DFT results

DFT-PBEsol gives MnFePdNi [Pmm2, #25] an electronic density of states near the Fermi level (within about 0.2 eV) of 0.887 states/eV per atom, an avg. Fermi velocity vF of 3.053 10⁵ m/s, a DOS spin polarization near EF of -41.98 % and a maximum site-projected spin moment of 3.249 μB.